First-principles data

Task: estimate the r2SCAN meta-GGA result for the (31-1) surface plane of CuInMg4 (space group C2/c, no. 15).
Answer: electron work function 3.9 eV

Q: What does r²SCAN+rVV10 give for AlInMgS4 (space group I-4, no. 82)?
A: The total magnetic moment per atom is 0.0 μ_B/atom.